Simulation summary

Se vacancy with added O near the interface of amorphous HfO2 on monolayer WSe2, d = 1.6 Å from interface 1 into ML WSe2
functional: HISS
remark: one site in one model; one charge is only metastable; the same calculation in HSE06 missed its lab check
CTL (0/-2) referenced to the VBM of single-layer WSe2: 2.06 eV